Simulation summary

When the (010) surface of příbramite (CuSbSe2) (Pnma) (4.0 Å film) is calculated with PBE, the ionization potential is 4.80 eV. In experiments on CuSbSe2 (Pnma), the ionisation energy is 4.88 eV (hydrazine solution-processed film). We ran r2SCAN on a neutral Mo vacancy (site 2 of 2) in MoN (P63/mmc) (32-atom cell) and found that its mean outward relaxation of the nearest neighbours around the defect is 0.005 Å and its displacement d_max of the most displaced host atom is 0.095 Å. We ran PBE on a neutral O interstitial in YBiGa2O6 (R3) (30-atom cell, from the pure elements) and found that its defect formation enthalpy ΔHf is 1.52 eV. We ran HSE06@PBE on the Cs2HF(11-20) surface (R-3m, #166) (6.6 Å slab) and found that its calculated band-gap energy is 3.09 eV. We ran PBE on KAgLi2Ta2Nb2O12 (R3) and found that its CBM effective mass is 2.70 m0. We ran HSE06 on Hg2STe (P3m1) and found that its calculated band-gap energy is 0.00 eV. When the (001) surface of MgZr2O5 (Cmcm) (5.2 Å film) is calculated with SevenNet-l3i5 (machine-learned potential), the surface energy σ is 1.44 J/m^2. When the VSnO4(100) surface (Cmmm, #65) (6.5 Å slab) is calculated with PW91, the ionization potential is 6.64 eV. We ran PBEsol on In2GaAs3 (I-4m2) and found that its enthalpy of formation is -0.22 eV atom⁻¹. When the GeSiO4(001) surface (P-42_1m, #113) (11.2 Å slab) is calculated with PBEsol, the surface energy σ is 2.65 J/m^2. When Mg2Cd2ZnS3Se2 (P1, #1) is calculated with TASK, the orientationally averaged effective hole mass (harmonic average) is 0.791 m0. We ran HSE06@PBE on the In2GaAlP4(11-20) surface (P3m1, #156) (8.1 Å slab) and found that its electron affinity χ is 3.50 eV. When a film, in (001) orientation, of AgCl (thickness of about 11 Å, with substitution of the outermost Ag by K) is calculated with PBE0@PBE, the ionization potential is 4.53 eV. When Sn2S3Te (Imm2) is calculated with PBE, the V/N is 27.0 Å3/atom. We ran LDA on the (001) surface of GaAlS3 (C2/m) (6.9 Å film) and found that its electron affinity χ is 4.99 eV. We ran vdW-DF-cx on an ultrathin sheet of Sb2Se3 (Pnma, #62) (layer count 2) and found that its electron affinity χ is 4.24 eV. In the lab, Sb2Se3 (Pnma) shows an electron affinity of 4.15 eV. We ran PBEsol on V(N) (q = 0) in Nb6CN2 (P-3m1, #164) (36-atom supercell) and found that its density of electronic states g(E) within roughly 0.4 eV on either side of the Fermi level is 0.543 states/eV per atom. We ran PBE on NaCl-type CeTe and found that its density of electronic states g(E) within roughly 0.2 eV on either side of the Fermi level is 3.665 states/eV per atom, its mean Fermi velocity ⟨vF⟩ is 1.050 10⁵ m/s, its spin polarization ratio near the Fermi energy is 74.93 % and its highest spin magnetic moment among all atomic sites is 0.807 Bohr magnetons. When it is measured, the ordered moment is 0.2 μB (NaCl structure, for Ce). We ran PBE on SiO2 (C2, #5) and found that its a-axis lattice constant is 7.663 Å, its b-axis length is 12.06 Å, its unit-cell edge length c is 4.963 Å and its conventional unit cell angle β is 113.7 °. We ran PBE on Cu4Mn2SiGeS8 (Pm, #6) (remark: doubtful) and found that its CBM effective mass is 1.34 m0. When Ge2Sb2Te5 (Cm, #8) is calculated with revPBE (remark: doubtful: it includes the strain energy of another functional's geometry), the enthalpy of formation is -0.02 eV atom⁻¹. As measured, Ge2Sb2Te5 (layered tetradymite-like, P-3m1) has a formation enthalpy of -96.16 kJ/mol (298 K, silver-saturated, extrapolated from 455-505 K, EMF of galvanic cells). When a neutral O vacancy (next to 2 Al and 1 Ga) in Na2GaAlO4 (C2/m) (32-atom cell, from the pure elements) is calculated with SevenNet-l3i5 (machine-learned potential), the defect formation enthalpy ΔHf is 6.09 eV. When the Ta4N5(001) surface (I4/m, #87) (4.3 Å slab) is calculated with PBEsol, the workfunction is 3.10 eV. When an ultrathin sheet of TaSeTe (R3m, #160) (1 monolayer) is calculated with PBEsol, the density of electronic states g(E) within roughly 0.2 eV on either side of the Fermi level is 0.947 states/eV per atom.